Relaxed structures from a DFT study of interstitial Ca at the 30° Shockley partial in Si (Fd-3m)

They can include metastable forms and reference structures, such as a clean host or a free molecule. Learned potentials proposed many of the starting structures, and made any amorphous part.

The defect in the dipole's cell (CaSi576, charge +1, net moment 0.9 μB), relaxed in r2SCAN:
577
Lattice="20.5541 -18.8822 0.9265 19.5229 18.8822 -0.7957 0 0 15.3992" pbc="T T T"
Si 11.993 9.024 -0.315
Si 27.565 9.824 -0.269
Si 16.497 5.887 -0.153
Si 25.375 6.675 -0.187
Si 25.359 9.024 -0.191
Si 14.232 9.806 -0.202
Si 14.26 12.174 -0.179
Si 21.012 2.741 -0.053
Si 16.549 3.531 -0.087
Si 23.218 3.534 -0.082
Si 23.166 5.886 -0.134
Si 18.722 6.668 -0.128
Si 18.705 9.024 -0.141
Si 20.927 9.808 -0.139
Si 20.939 12.164 -0.108
Si 16.501 12.948 -0.115
Si 23.158 12.95 -0.134
Si 23.194 15.306 -0.066
Si 16.563 15.307 -0.037
Si 18.803 16.105 -0.016
Si 12.381 -0.413 0.143
Si 18.915 -0.399 0.08
Si 14.552 0.387 0.07
Si 21.119 0.388 0.056
Si 12.425 -2.78 0.268
Si 25.76 -2.761 0.258
Si 28.09 -6.665 0.407
Si 10.289 -6.035 0.435
Si 10.286 -3.727 0.438
Si 30.328 -5.848 0.509
Si 30.327 -3.451 0.45
Si 8.049 -6.726 0.554
Si 5.878 -2.773 0.671
Si 32.607 -2.74 0.838
Si 5.953 -0.393 0.85
Si 3.789 0.409 0.942
Si 39.548 -0.409 1.068
Si 37.355 0.402 1.128
Si 4.067 2.763 1.165
Si 6.336 3.528 1.246
Si 6.38 5.892 1.323
Si 32.915 -0.421 1.398
Si 33.132 3.619 1.439
Si 33.142 5.959 1.483
Si 8.63 6.644 1.522
Si 28.695 6.715 1.606
Si 28.69 9.057 1.625
Si 10.878 9.833 1.584
Si 9.187 -0.626 1.719
Si 10.951 2.691 1.682
Si 30.923 2.896 1.694
Si 13.136 5.875 1.682
Si 26.498 5.898 1.723
Si 15.356 9.028 1.736
Si 24.25 9.802 1.743
Si 24.34 2.746 1.84
Si 13.174 3.513 1.763
Si 26.537 3.545 1.774
Si 19.838 5.882 1.805
Si 15.365 6.666 1.757
Si 22.054 6.667 1.792
Si 22.034 9.019 1.782
Si 17.588 9.807 1.781
Si 17.608 12.166 1.813
Si 24.253 12.15 1.772
Si 19.836 12.953 1.827
Si 28.863 -0.384 1.935
Si 24.47 0.394 1.937
Si 17.676 2.743 1.86
Si 19.892 3.528 1.862
Si 19.889 15.309 1.901
Si 22.114 16.107 1.883
Si 15.598 -0.402 2.043
Si 22.266 -0.404 1.973
Si 11.247 0.365 2.04
Si 17.802 0.391 2.002
Si 17.968 -16.112 2.098
Si 20.195 -15.318 2.08
Si 20.18 -3.536 2.115
Si 15.729 -2.755 2.131
Si 22.398 -2.754 2.121
Si 20.244 -12.96 2.153
Si 15.832 -12.152 2.207
Si 22.475 -12.178 2.17
Si 15.827 -9.803 2.231
Si 22.491 -9.818 2.2
Si 18.044 -9.024 2.195
Si 24.725 -9.042 2.249
Si 18.02 -6.672 2.183
Si 24.714 -6.679 2.227
Si 13.574 -5.906 2.244
Si 20.238 -5.89 2.174
Si 13.53 -3.553 2.194
Si 26.905 -3.531 2.225
Si 11.389 -9.063 2.348
Si 26.948 -5.894 2.307
Si 9.171 -2.885 2.329
Si 29.135 -2.716 2.312
Si 29.203 -9.857 2.407
Si 11.377 -6.725 2.371
Si 30.937 0.613 2.444
Si 31.452 -6.667 2.47
Si 6.942 -5.955 2.497
Si 6.962 -3.617 2.546
Si 33.701 -5.918 2.667
Si 7.256 0.364 2.7
Si 33.752 -3.553 2.754
Si 36.018 -2.78 2.823
Si 2.717 -0.406 2.859
Si 0.527 0.4 2.913
Si 36.315 -0.428 3.059
Si 34.17 0.407 3.22
Si 7.48 2.704 3.154
Si 34.211 2.786 3.325
Si 32.031 6.721 3.426
Si 9.75 3.429 3.539
Si 9.755 5.82 3.481
Si 29.79 6.032 3.539
Si 11.993 9.024 3.537
Si 29.767 3.722 3.565
Si 11.989 6.644 3.581
Si 27.579 9.812 3.577
Si 14.316 2.733 3.729
Si 27.632 2.775 3.703
Si 16.492 5.883 3.698
Si 23.175 5.886 3.712
Si 18.717 6.666 3.722
Si 25.385 6.677 3.658
Si 18.704 9.023 3.708
Si 25.365 9.027 3.655
Si 14.231 9.808 3.651
Si 20.927 9.809 3.71
Si 14.256 12.176 3.679
Si 20.944 12.166 3.74
Si 16.497 12.949 3.741
Si 23.166 12.953 3.713
Si 27.698 0.414 3.819
Si 21.02 2.743 3.794
Si 16.541 3.525 3.765
Si 23.227 3.533 3.764
Si 16.553 15.308 3.823
Si 23.215 15.31 3.779
Si 18.792 16.105 3.841
Si 18.953 -0.397 3.918
Si 25.527 -0.404 3.898
Si 21.155 0.39 3.894
Si 21.279 -16.115 3.998
Si 16.898 -15.304 4.049
Si 23.522 -15.322 4.023
Si 19.059 -2.75 4.029
Si 12.228 -0.43 4.049
Si 14.44 0.384 3.95
Si 23.58 -12.963 4.099
Si 16.926 -12.949 4.115
Si 19.146 -12.168 4.088
Si 19.151 -9.812 4.117
Si 21.376 -9.032 4.122
Si 21.355 -6.676 4.107
Si 16.907 -5.892 4.108
Si 23.582 -5.899 4.136
Si 16.851 -3.54 4.055
Si 23.526 -3.543 4.068
Si 12.418 -2.776 4.125
Si 25.747 -2.749 4.109
Si 25.822 -12.19 4.165
Si 12.511 -9.829 4.244
Si 25.847 -9.823 4.188
Si 14.717 -9.026 4.166
Si 14.696 -6.678 4.158
Si 28.088 -9.045 4.304
Si 28.094 -6.666 4.258
Si 10.246 -5.914 4.292
Si 10.227 -3.553 4.301
Si 30.347 -3.464 4.298
Si 8.046 -6.723 4.403
Si 30.333 -5.852 4.358
Si 5.919 -2.792 4.513
Si 6.131 -0.431 4.638
Si 32.629 -2.744 4.67
Si 3.923 0.391 4.747
Si 30.938 0.612 4.848
Si 39.509 -0.411 4.963
Si 37.323 0.398 5.035
Si 4.086 2.754 5.005
Si 32.996 -0.419 5.077
Si 6.349 3.517 5.08
Si 6.388 5.885 5.164
Si 33.137 3.628 5.265
Si 33.145 5.964 5.329
Si 30.935 2.889 5.389
Si 8.634 6.641 5.367
Si 10.877 9.834 5.435
Si 10.923 2.677 5.548
Si 13.127 5.864 5.536
Si 28.688 6.732 5.497
Si 28.686 9.067 5.498
Si 13.159 3.497 5.618
Si 26.523 3.558 5.627
Si 26.491 5.908 5.581
Si 15.36 6.658 5.608
Si 22.055 6.668 5.637
Si 15.355 9.021 5.585
Si 22.034 9.019 5.629
Si 17.588 9.803 5.631
Si 24.249 9.801 5.59
Si 24.249 12.148 5.625
Si 28.951 -0.376 5.688
Si 17.681 2.744 5.705
Si 24.331 2.748 5.698
Si 19.895 3.529 5.707
Si 19.84 5.883 5.651
Si 17.612 12.162 5.66
Si 19.841 12.951 5.675
Si 19.897 15.308 5.746
Si 22.124 16.107 5.725
Si 15.631 -0.402 5.847
Si 22.244 -0.403 5.845
Si 17.825 0.392 5.822
Si 24.439 0.396 5.816
Si 20.191 -15.315 5.938
Si 17.964 -16.114 5.959
Si 20.242 -12.959 6.007
Si 22.472 -12.173 6.024
Si 18.045 -9.022 6.047
Si 18.018 -6.671 6.036
Si 20.236 -5.89 6.026
Si 13.537 -3.556 6.043
Si 20.177 -3.537 5.967
Si 15.734 -2.755 5.972
Si 22.393 -2.754 5.972
Si 11.092 0.346 5.99
Si 15.833 -12.148 6.053
Si 15.828 -9.8 6.082
Si 22.491 -9.814 6.051
Si 24.725 -9.036 6.1
Si 24.717 -6.674 6.076
Si 13.579 -5.907 6.087
Si 26.914 -3.519 6.067
Si 29.149 -2.701 6.14
Si 11.388 -9.064 6.172
Si 11.381 -6.728 6.172
Si 26.951 -5.885 6.152
Si 29.204 -9.859 6.255
Si 31.448 -6.666 6.323
Si 9.145 -2.874 6.307
Si 6.936 -5.959 6.351
Si 6.944 -3.622 6.425
Si 33.693 -5.908 6.523
Si 33.738 -3.541 6.609
Si 35.998 -2.77 6.681
Si 2.781 -0.406 6.662
Si 0.589 0.399 6.731
Si 7.091 0.392 6.654
Si 36.175 -0.408 6.941
Si 9.143 -0.622 6.963
Si 7.45 2.721 7.025
Si 33.978 0.422 7.064
Si 34.17 2.786 7.168
Si 9.747 5.826 7.334
Si 32.029 6.727 7.271
Si 9.735 3.438 7.396
Si 29.827 3.577 7.369
Si 29.824 5.931 7.379
Si 11.985 6.644 7.432
Si 11.993 9.023 7.385
Si 27.564 9.828 7.429
Si 27.644 2.774 7.538
Si 16.498 5.887 7.547
Si 25.372 6.682 7.509
Si 25.357 9.028 7.506
Si 14.232 9.805 7.499
Si 14.26 12.173 7.522
Si 27.808 0.427 7.604
Si 14.331 2.733 7.575
Si 21.009 2.742 7.645
Si 16.55 3.531 7.613
Si 23.213 3.537 7.614
Si 23.164 5.888 7.563
Si 18.723 6.667 7.572
Si 18.706 9.023 7.559
Si 20.928 9.807 7.56
Si 20.94 12.163 7.592
Si 16.501 12.949 7.585
Si 23.159 12.949 7.565
Si 23.195 15.305 7.634
Si 25.607 -0.399 7.718
Si 16.562 15.308 7.662
Si 18.803 16.105 7.685
Si 21.295 -16.115 7.843
Si 12.381 -0.413 7.843
Si 18.912 -0.398 7.777
Si 14.553 0.387 7.77
Si 21.114 0.389 7.75
Si 16.87 -15.312 7.9
Si 23.535 -15.324 7.865
Si 23.586 -12.965 7.943
Si 19.138 -12.171 7.939
Si 16.843 -3.537 7.907
Si 23.53 -3.538 7.915
Si 19.051 -2.751 7.881
Si 16.916 -12.955 7.964
Si 25.828 -12.196 8.01
Si 19.15 -9.814 7.967
Si 25.848 -9.827 8.035
Si 14.711 -9.029 8.016
Si 21.375 -9.032 7.973
Si 14.686 -6.68 8.01
Si 21.358 -6.675 7.956
Si 16.898 -5.89 7.96
Si 23.584 -5.895 7.984
Si 12.425 -2.78 7.968
Si 25.754 -2.746 7.952
Si 12.496 -9.81 8.094
Si 28.089 -6.666 8.106
Si 10.29 -6.034 8.135
Si 10.286 -3.726 8.137
Si 30.327 -3.454 8.146
Si 28.087 -9.046 8.152
Si 30.324 -5.845 8.208
Si 8.049 -6.723 8.252
Si 5.879 -2.775 8.371
Si 32.597 -2.729 8.528
Si 5.954 -0.394 8.552
Si 3.79 0.408 8.645
Si 39.552 -0.41 8.776
Si 37.36 0.398 8.832
Si 4.068 2.763 8.866
Si 6.336 3.527 8.947
Si 32.84 -0.391 8.979
Si 6.38 5.891 9.023
Si 33.118 3.618 9.126
Si 33.138 5.956 9.175
Si 8.629 6.643 9.222
Si 30.903 2.901 9.319
Si 28.689 6.73 9.299
Si 28.686 9.066 9.327
Si 10.877 9.833 9.283
Si 9.188 -0.626 9.419
Si 10.951 2.691 9.382
Si 13.136 5.875 9.382
Si 26.493 5.913 9.421
Si 15.357 9.027 9.436
Si 24.25 9.803 9.443
Si 24.331 2.75 9.537
Si 13.175 3.513 9.463
Si 26.522 3.563 9.457
Si 19.839 5.882 9.505
Si 15.366 6.665 9.457
Si 22.055 6.668 9.492
Si 22.035 9.019 9.482
Si 17.589 9.807 9.481
Si 17.608 12.166 9.511
Si 24.254 12.15 9.472
Si 19.837 12.952 9.527
Si 28.807 -0.393 9.585
Si 24.451 0.398 9.619
Si 17.677 2.743 9.561
Si 19.893 3.528 9.562
Si 19.889 15.309 9.601
Si 22.114 16.106 9.583
Si 15.6 -0.401 9.743
Si 22.254 -0.402 9.669
Si 11.248 0.365 9.74
Si 17.805 0.391 9.703
Si 17.97 -16.115 9.795
Si 20.196 -15.318 9.78
Si 20.179 -3.536 9.815
Si 15.729 -2.754 9.831
Si 22.396 -2.753 9.818
Si 30.872 0.62 9.824
Si 20.245 -12.961 9.853
Si 15.827 -12.152 9.903
Si 22.475 -12.179 9.87
Si 15.826 -9.804 9.929
Si 22.49 -9.819 9.9
Si 18.043 -9.024 9.894
Si 24.723 -9.043 9.948
Si 18.019 -6.672 9.882
Si 24.71 -6.681 9.926
Si 13.574 -5.904 9.944
Si 20.237 -5.89 9.873
Si 13.53 -3.552 9.894
Si 26.897 -3.533 9.917
Si 11.388 -9.061 10.047
Si 26.942 -5.895 10.003
Si 9.172 -2.885 10.029
Si 29.121 -2.712 9.997
Si 29.202 -9.857 10.105
Si 11.378 -6.723 10.071
Si 31.45 -6.667 10.166
Si 6.943 -5.957 10.198
Si 6.963 -3.619 10.247
Si 33.697 -5.912 10.364
Si 33.744 -3.546 10.437
Si 7.258 0.363 10.4
Si 36.01 -2.778 10.518
Si 2.718 -0.408 10.563
Si 0.528 0.399 10.617
Si 36.275 -0.422 10.747
Si 34.109 0.394 10.846
Si 7.48 2.704 10.854
Si 34.203 2.772 11.001
Si 32.03 6.72 11.118
Si 9.751 3.43 11.239
Si 29.756 3.73 11.195
Si 9.755 5.821 11.18
Si 29.786 6.039 11.231
Si 11.993 9.025 11.235
Si 11.989 6.644 11.28
Si 27.579 9.812 11.282
Si 27.638 0.432 11.438
Si 14.317 2.733 11.429
Si 27.62 2.792 11.381
Si 16.493 5.882 11.398
Si 23.175 5.887 11.414
Si 18.718 6.666 11.423
Si 25.385 6.681 11.359
Si 18.705 9.023 11.408
Si 25.365 9.03 11.358
Si 14.23 9.81 11.35
Si 20.928 9.808 11.41
Si 14.254 12.179 11.375
Si 20.945 12.165 11.44
Si 16.495 12.95 11.439
Si 23.167 12.952 11.413
Si 21.021 2.743 11.496
Si 16.542 3.525 11.465
Si 23.227 3.535 11.465
Si 16.551 15.309 11.515
Si 23.216 15.309 11.479
Si 18.789 16.105 11.54
Si 18.955 -0.396 11.62
Si 25.489 -0.406 11.585
Si 21.158 0.391 11.597
Si 21.279 -16.116 11.698
Si 16.89 -15.309 11.741
Si 23.522 -15.322 11.724
Si 19.06 -2.75 11.73
Si 12.229 -0.43 11.749
Si 14.442 0.384 11.65
Si 16.922 -12.954 11.809
Si 23.579 -12.963 11.798
Si 19.143 -12.17 11.786
Si 19.149 -9.814 11.816
Si 21.374 -9.033 11.821
Si 21.353 -6.677 11.807
Si 16.907 -5.892 11.808
Si 23.58 -5.9 11.835
Si 16.852 -3.54 11.755
Si 23.523 -3.544 11.766
Si 12.418 -2.776 11.825
Si 25.743 -2.748 11.803
Si 25.822 -12.191 11.865
Si 12.511 -9.83 11.942
Si 25.846 -9.823 11.887
Si 14.717 -9.027 11.864
Si 14.696 -6.678 11.857
Si 28.086 -9.046 12.003
Si 28.09 -6.667 11.954
Si 10.246 -5.914 11.993
Si 10.227 -3.553 12.001
Si 30.339 -3.468 11.98
Si 8.047 -6.724 12.107
Si 30.329 -5.855 12.053
Si 5.919 -2.793 12.214
Si 30.876 0.608 12.229
Si 6.133 -0.431 12.339
Si 32.617 -2.748 12.359
Si 3.925 0.391 12.448
Si 32.934 -0.409 12.73
Si 39.493 -0.41 12.661
Si 37.299 0.4 12.719
Si 4.086 2.754 12.705
Si 6.35 3.517 12.78
Si 33.14 3.615 12.945
Si 6.388 5.885 12.864
Si 30.925 2.886 13.005
Si 33.143 5.955 13.02
Si 8.634 6.642 13.067
Si 10.876 9.834 13.134
Si 10.924 2.677 13.247
Si 13.127 5.865 13.235
Si 28.691 6.72 13.195
Si 28.69 9.06 13.202
Si 28.871 -0.408 13.26
Si 13.159 3.498 13.317
Si 26.528 3.556 13.319
Si 26.492 5.907 13.283
Si 15.36 6.658 13.307
Si 22.056 6.667 13.338
Si 15.355 9.022 13.284
Si 22.034 9.018 13.33
Si 17.588 9.803 13.33
Si 24.249 9.8 13.293
Si 24.249 12.148 13.326
Si 17.682 2.744 13.406
Si 24.334 2.749 13.4
Si 19.896 3.529 13.409
Si 19.84 5.883 13.352
Si 17.612 12.163 13.358
Si 19.84 12.951 13.373
Si 19.896 15.308 13.443
Si 22.123 16.107 13.423
Si 15.632 -0.402 13.548
Si 17.827 0.392 13.525
Si 24.443 0.397 13.519
Si 20.187 -15.317 13.637
Si 22.247 -0.403 13.552
Si 17.957 -16.114 13.653
Si 20.24 -12.96 13.705
Si 15.832 -12.153 13.748
Si 22.471 -12.174 13.723
Si 18.043 -9.025 13.745
Si 18.017 -6.672 13.736
Si 20.235 -5.892 13.726
Si 13.537 -3.556 13.743
Si 20.177 -3.537 13.668
Si 15.734 -2.755 13.672
Si 22.394 -2.755 13.673
Si 11.092 0.346 13.689
Si 15.826 -9.804 13.779
Si 22.49 -9.815 13.75
Si 24.726 -9.037 13.8
Si 24.716 -6.674 13.775
Si 13.579 -5.908 13.786
Si 26.908 -3.521 13.763
Si 29.15 -2.71 13.828
Si 11.389 -9.066 13.871
Si 11.381 -6.729 13.872
Si 26.953 -5.889 13.852
Si 29.203 -9.858 13.954
Si 31.446 -6.665 14.02
Si 9.145 -2.874 14.007
Si 6.936 -5.959 14.053
Si 6.944 -3.622 14.125
Si 33.69 -5.907 14.222
Si 33.734 -3.536 14.301
Si 35.997 -2.781 14.377
Si 2.777 -0.406 14.358
Si 0.584 0.4 14.424
Si 7.093 0.392 14.353
Si 36.169 -0.42 14.632
Si 9.143 -0.622 14.663
Si 7.451 2.722 14.724
Si 33.963 0.415 14.769
Si 34.163 2.789 14.866
Ca 30.875 0.648 15.042
Si 9.747 5.826 15.034
Si 32.045 6.723 14.97
Si 9.735 3.439 15.095
Si 29.838 3.562 15.075
Si 29.843 5.93 15.08
Si 11.985 6.644 15.131
Si 27.645 2.764 15.235
Si 27.811 0.409 15.296
Si 14.33 2.734 15.275
Si 25.603 -0.419 15.427
Si 21.292 -16.115 15.541
Si 16.872 -15.313 15.598
Si 23.534 -15.324 15.564
Si 23.585 -12.964 15.642
Si 19.137 -12.173 15.638
Si 16.844 -3.538 15.607
Si 23.53 -3.541 15.616
Si 19.052 -2.751 15.581
Si 16.912 -12.955 15.663
Si 25.829 -12.196 15.709
Si 19.149 -9.816 15.666
Si 25.849 -9.826 15.734
Si 14.713 -9.031 15.715
Si 21.375 -9.033 15.672
Si 14.686 -6.681 15.71
Si 21.358 -6.676 15.656
Si 16.898 -5.891 15.66
Si 23.586 -5.898 15.685
Si 12.497 -9.812 15.793
Si 28.089 -9.045 15.852
